{"formula": "Cd3Al3SbAs2Se3", "sg": "Cm", "xc": "HISS", "remark": "doubtful: it includes the strain energy of another functional's geometry", "ΔH_mix relative to CdAlAsSe (R3m) and CdAlSbSe (R3m) [meV atom⁻¹]": 0.276}